Calculated properties

Compound  Symmetry  Functional  net spin moment [μ_B/atom]
V(PO$_{4}$)Cl  C2/c  r2SCAN+U  0.0